First-principles data

r2SCAN with HSE06 band edges predicts that Ti on Cu's site in Cu2O in Pn-3m (in the growth that favours it most, with chemical potentials relative to the elements of -6.86 eV for Ti and 0 eV for Cu) (remark: not checked against measurements) has a formation energy at the VBM for charge state +2 of 3.73 eV, a formation energy at the VBM for charge state +1 of 4.56 eV and a defect formation enthalpy with the Fermi energy at midgap of 5.58 eV. r2SCAN with HSE06 band edges predicts that an O_N center in ScAl7N8 in Cm, monoclinic (chemically ordered alloy, host site 2a with 3 Al/1 Sc coordination, d_avg = 1.92 Å, in the growth limit that most favors the defect, μ_O = -4.83 eV and μ_N = -1.96 eV vs. the elements) (remark: the host itself is unstable; the chemical potentials are unsure; an unsure finite-size correction; not checked against measurements) has a formation energy at the VBM for charge state -3 of 18.69 eV. r2SCAN+rVV10 with HSE06 band edges + a hydrogenic model with r2SCAN's band mass predicts that a Na_Cd center in wurtzite cadmium selenide (growth conditions chosen to minimise the dopant's formation energy, chemical potentials of -1.98 eV (Na) and -1.42 eV (Cd) referenced to the elements) (remark: not checked against measurements) has a formation energy at the VBM for charge state 0 of 1.45 eV. HSE06 predicts that an Au_Al center in InAl7N8 in Cm, monoclinic (ordered alloy, Wyckoff 4b, NN: 4 N, d_avg = 1.90 Å, Δμ_i = 0 vs. pure elements) (remark: a lower state may be missing; not checked against measurements) has a formation energy at the VBM for charge state +1 of 7.43 eV and a formation energy at the VBM for charge state 0 of 8.34 eV. r2SCAN+rVV10 with HSE06 band edges gives a Fe_i center in zinc-blende indium antimonide in F-43m, cubic (under the most favourable growth conditions for the dopant, Δμ_Fe = 0 eV relative to the elemental phase) (remark: an unsure finite-size correction; a lower state may be missing; not checked against measurements) a formation energy at the VBM for charge state +2 of 1.63 eV, a formation energy at the VBM for charge state +1 of 1.66 eV and a defect formation enthalpy with the Fermi energy at midgap of 1.84 eV. r2SCAN with HSE06 band edges predicts that a Ga_Al center in rhombohedral aluminum fluoride (growth conditions chosen to minimise the dopant's formation energy, chemical potentials of 0 eV (Ga) and -3.87 eV (Al) referenced to the elements) (remark: an unsure finite-size correction; not checked against measurements) has a formation energy at the VBM for charge state -2 of 19.27 eV. r2SCAN+rVV10 with HSE06 band edges gives an Ag_Mo center in 2H-molybdenum disulfide (growth conditions chosen to minimise the dopant's formation energy, chemical potentials of -0.12 eV (Ag) and -2.82 eV (Mo) referenced to the elements) (remark: the defect may not keep this charge in a larger cell; an unsure finite-size correction; not checked against measurements) a formation energy at the VBM for charge state -5 of 11.42 eV. r2SCAN with HSE06 band edges predicts that a Ru_i center in wurtzite gallium nitride in P63mc, hexagonal (under the most favourable growth conditions for the dopant, Δμ_Ru = -0.79 eV relative to the elemental phase) (remark: a lower state may be missing; the defect may not keep this charge in a larger cell; an unsure finite-size correction; not checked against measurements) has a formation energy at the VBM for charge state +4 of 4.16 eV. r2SCAN+rVV10 with HSE06 band edges predicts that a W_Sb center in rhombohedral antimony telluride (growth conditions chosen to minimise the dopant's formation energy, chemical potentials of 0 eV (W) and -0.08 eV (Sb) referenced to the elements) (remark: an unsure finite-size correction; a lower state may be missing; the defect may not keep this charge in a larger cell; not checked against measurements) has a formation energy at the VBM for charge state -1 of 2.43 eV. r2SCAN with HSE06 band edges + a polaron self-interaction correction gives Ge on Ti's site in anatase TiO2 in I41/amd (in the growth that favours it most, with chemical potentials relative to the elements of -3.25 eV for Ge and -7.8 eV for Ti) (remark: not checked against measurements) a formation energy at the VBM for charge state +1 of -0.21 eV. r2SCAN with HSE06 band edges + a hydrogenic model with r2SCAN's band mass predicts that Sn on Zn's site in ZnInGaO4 in R3m (in the growth that favours it most, with chemical potentials relative to the elements of 0 eV for Sn and -0.48 eV for Zn) (remark: not checked against measurements) has a formation energy at the VBM for charge state +1 of -1.94 eV and a formation energy at the VBM for charge state 0 of 1.06 eV. r2SCAN with HSE06 band edges gives an Al_i center in low quartz (silica) (under the most favourable growth conditions for the dopant, Δμ_Al = -1.5 eV relative to the elemental phase) (remark: a lower state may be missing; an unsure finite-size correction; not checked against measurements) a formation energy at the VBM for charge state +3 of -6.70 eV, a formation energy at the VBM for charge state +2 of -2.96 eV and a formation energy at the VBM for charge state -3 of 28.11 eV.